Calculated properties

L1₂-ordered Pt₃Ag; LAK; Fermi velocity averaged over the Fermi surface: 4.078 10⁵ m/s
tetragonal SrCa₂Cd (space group P4mm, no. 99); hybrid DFT (HSE06) (remark: doubtful); Fermi velocity averaged over the Fermi surface: 4.475 10⁵ m/s
rhombohedral Ca₂CuB (space group R3m, no. 160); HISS+SOC (remark: doubtful); Fermi velocity averaged over the Fermi surface: 4.479 10⁵ m/s
tetragonal ScAgSn₂ (space group P4/mmm, no. 123); rMS-RPBEl (remark: doubtful); Fermi velocity averaged over the Fermi surface: 5.894 10⁵ m/s
monoclinic ZnSi (space group P2₁/m, no. 11); DFT (PBEsol) (remark: doubtful); Fermi velocity averaged over the Fermi surface: 7.763 10⁵ m/s
tetragonal ZrTiCuIn (space group P4mm, no. 99); mBEEF (remark: doubtful); Fermi velocity averaged over the Fermi surface: 2.634 10⁵ m/s
Ca2AgIn (space group P4/mmm); DFT (LDA) (remark: doubtful); Fermi velocity averaged over the Fermi surface: 5.629 10⁵ m/s
orthorhombic AgIn (space group Cmcm, no. 63); DFT (LDA) (remark: doubtful); Fermi velocity averaged over the Fermi surface: 10.29 10⁵ m/s
cubic NbRuMo₂ (space group F-43m, no. 216); hybrid DFT (HSE06) (remark: doubtful); Fermi velocity averaged over the Fermi surface: 4.179 10⁵ m/s
hexagonal CaAuB (space group P-6m2, no. 187), using the CaIrB cell parameters; hybrid DFT (HSE06) (remark: doubtful); Fermi velocity averaged over the Fermi surface: 6.805 10⁵ m/s
tetragonal In₂PtAg (space group P4/mmm, no. 123); rev-vdW-DF2 (remark: doubtful); Fermi velocity averaged over the Fermi surface: 10.24 10⁵ m/s
Ca2AuIn (space group P4/mmm); rev-vdW-DF2 (remark: doubtful); Fermi velocity averaged over the Fermi surface: 5.287 10⁵ m/s
AuInPd2 (space group P4/mmm); DFT (LDA) (remark: doubtful); Fermi velocity averaged over the Fermi surface: 8.027 10⁵ m/s
tetragonal Mg₂ZnNi (space group P4/mmm, no. 123); DFT (PBEsol) (remark: doubtful); Fermi velocity averaged over the Fermi surface: 7.688 10⁵ m/s
tetragonal MgScSi₂ (space group P4/mmm, no. 123), using the MgScGe₂ cell parameters; AM05 (remark: doubtful); Fermi velocity averaged over the Fermi surface: 6.174 10⁵ m/s
Sc2PtAg (space group P4/mmm); MS2; Fermi velocity averaged over the Fermi surface: 5.721 10⁵ m/s
monoclinic Sn₂GeSi (space group Cm, no. 8); DFT (LDA) (remark: doubtful); Fermi velocity averaged over the Fermi surface: 8.586 10⁵ m/s
L12-ordered Au₃Cu; SCAN; Fermi velocity averaged over the Fermi surface: 8.354 10⁵ m/s
ZrAl (space group Cmcm), on the lattice of ZrSi; hybrid DFT (HSE06) (remark: doubtful); Fermi velocity averaged over the Fermi surface: 5.098 10⁵ m/s
CaZn2La (space group Fm-3m); OFR2 (remark: doubtful); Fermi velocity averaged over the Fermi surface: 4.488 10⁵ m/s
orthorhombic RhPtZnSn (space group Pmmm, no. 47); BLYP (remark: doubtful); Fermi velocity averaged over the Fermi surface: 6.689 10⁵ m/s
tetragonal ZrRhAuZn (space group I-4m2, no. 119); hybrid DFT (HSE06); Fermi velocity averaged over the Fermi surface: 3.105 10⁵ m/s
orthorhombic RuCu₃ (space group Cmmm, no. 65); DFT (r2SCAN) (remark: doubtful); Fermi velocity averaged over the Fermi surface: 6.002 10⁵ m/s
trigonal CV₂ (space group P-3m1, no. 164); DFT (LDA) (remark: doubtful); Fermi velocity averaged over the Fermi surface: 2.111 10⁵ m/s